First-principles data

1. Mg2Zn2Al [P4/mbm], (100) surface, 16.5 Å film: PBEsol N(E) within ~0.2 eV of EF 0.432 states/eV per atom